First-principles data

Mg2VO4Br (No. 57) / DFT (r2SCAN) / ε∞ (r2SCAN) 3.30